Calculated properties

Calculations on monoclinic NiNb2Se6 [C2/m, No. 12] with HISS yield a computed band-gap energy of 0.0 eV.
Calculations on CdMg4S3Te2 [Imm2] with mBEEF yield an E_form of -1.2 eV/atom.
Calculations on TiNbNiAl5 [P2] with DFT (PBEsol) yield a N(E) within ~0.2 eV of EF of 0.696 states/eV per atom.
With HSE06+D3, we obtain for hexagonal copper cyanide [P6mm, No. 183] a D_calc of 2.753 g/cc, a mean NN distance of 1.378 Å, a unit-cell edge length c of 4.808 Å and a ⟨dNN⟩ (Cu site, 2-fold coordination) of 1.825 Å. In the lab, CuCN (phase not stated) shows a density of 2.9 g/cm³ (298 K).
Calculations on orthorhombic KUCuS3 [Cmcm, No. 63] (uniaxial strain ε = +1% along [001]) with BEEF-vdW yield a N(E) within ~0.4 eV of EF of 0.641 states/eV per atom, a spin polarization ratio near the Fermi energy of 99.65 % and a largest local magnetic moment (spin contribution) of 2.061 μ_B.
With PET-OMat-S (machine-learned potential), we obtain for monoclinic HfTa2Se4 [C2/m, No. 12] a compression modulus of 95 GPa.
With DFT (PBEsol), we obtain for Y3GaO6 [R3] an E_form of -3.1 eV/atom.
Calculations on orthorhombic PdGe4 [Ccce, No. 68] with DFT (PBEsol) yield a volume per atom of 18 Å^3/atom.
Calculations on AlGa3Sn4S4 [Pm] (at 3 GPa) with r²SCAN+rVV10 (remark: doubtful: the cells may differ in a second way, such as a distortion that only some of them made, so their differences needn't come from the stated change) yield a volume per atom of 23 Å^3/atom.
Calculations on Fe5Co2Ni [Cmm2] (+2% uniaxial strain along [100], other dimensions held) with SOGGA yield a N(E) within ~0.2 eV of EF of 1.115 states/eV per atom, a spin polarization ratio near the Fermi energy of -40.60 % and a largest local magnetic moment (spin contribution) of 2.457 μ_B.
With BEEF-vdW, we obtain for tetragonal Sr4Hf3RuO12 [P4/mmm, No. 123] (at the lattice parameters of Ba4Hf3RuO12) a magnetization M of 0.1 μB/atom.
Calculations on ZrNb2Si3Ge3 [C2] with DFT (PBEsol) yield a N(E) within ~0.2 eV of EF of 0.237 states/eV per atom.
Calculations on tetragonal K2NiCl4 [I4/mmm, No. 139] with DFT-LDA yield a computed band-gap energy of 0.0 eV.
Calculations on tetragonal Mn4Pd4Pt5 [I4/m, No. 87] with SCAN+rVV10 yield a magnetization M of 1.4 μB/atom.
With hybrid DFT (HSE06), we obtain for BaYMn4P4 [P4/mmm] a magnetization M of 1.7 μB/atom.
Calculations on monoclinic Ta2Au [C2/m, No. 12] with hybrid DFT (HSE06) yield a volume per atom of 18 Å^3/atom.
With DFT-LDA, we obtain for InCuS2 [R-3m] (remark: doubtful) a hole effective mass (harmonic mean over directions) of 0.671 m0. Experimentally, InCuS2 (roquesite, I-42d) has a hole mass of 1.3 m_e (Hall effect).
With PBEsol+DMFT, we obtain for monoclinic VSnS2Se2 [C2/m, No. 12] a largest long-lived d-shell local moment in the paramagnetic state of 0.945 μ_B, a largest instantaneous d-electron local moment of 1.959 μ_B and a m*/m_band of 1.784.
Calculations on tetragonal SmAu2Ge2 [I4/mmm, No. 139] with DFT (r2SCAN) yield a N(E) within ~0.2 eV of EF of 1.099 states/eV per atom, a spin polarization ratio near the Fermi energy of 73.30 % and a largest local magnetic moment (spin contribution) of 5.367 μ_B.
Calculations on orthorhombic Cs2AuBi [Cmcm, No. 63] with DFT-LDA yield a hole effective mass (harmonic mean over directions) of 1.074 m0.
With DFT (r2SCAN), we obtain for tetragonal Hf4ZrRh [P4/mmm, No. 123] (uniaxial strain ε = +0.5% along [001]) a mean ε_trans of -0.175 %.
With M06-SX, we obtain for BiI2 [C2/m] a computed smallest direct gap of 1.485 eV.
Calculations on rhombohedral Sr4Pd2Au [R-3m, No. 166] with PET-OMAD-S (machine-learned potential) yield a compression modulus of 35 GPa.
With DFT (PBEsol), we obtain for tetragonal ZrTiPd2 [P4/mmm, No. 123] a N(E) within ~0.2 eV of EF of 0.938 states/eV per atom and a mean Fermi velocity ⟨vF⟩ of 3.710 10⁵ m/s.
Calculations on tetragonal SrMoS4 [I4_1/amd, No. 141] with vdW-DF-cx yield a computed smallest direct gap of 1.059 eV.
With DFT (PBEsol), we obtain for trigonal RuGe4 [P3_121, No. 152] a compression modulus of 113 GPa.
With DFT (PBEsol), we obtain for monoclinic Rb4RuO4 [C2/m, No. 12] a magnetization M of 0.2 μB/atom.
With DFT (r2SCAN), we obtain for orthorhombic MgGeSe3 [Pnma, No. 62] a D_calc of 5.074 g/cc, a mean NN distance of 2.584 Å, a unit-cell edge length a of 6.814 Å, a cell parameter along the b axis of 9.872 Å, a unit-cell edge length c of 6.496 Å and a first-shell ⟨d⟩ at the Se site of 2.644 Å.
Calculations on tetragonal MgPd5Al2 [I4/mmm, No. 139] with DFT (PBEsol) (remark: without LO-TO splitting) yield a top zone-centre optical mode of 348 cm-1.
Calculations on tetragonal yttrium oxide iodide [P4/nmm, No. 129] (at the lattice parameters of PuOI) with HISS yield a computed smallest direct gap of 4.992 eV.
With PBEsol+SOC, we obtain for hexagonal MnFeGe [P6_3/mmc, No. 194] a N(E) within ~0.2 eV of EF of 0.753 states/eV per atom, a largest local magnetic moment (spin contribution) of 2.273 μ_B and a magnitude of the largest atomic orbital magnetic moment of 0.016 μ_B.
Calculations on tetragonal V5Ru4Co [P4/mmm, No. 123] (-0.75% (001) biaxial strain) with DFT (r2SCAN) yield a magnetization M of 0.5 μB/atom.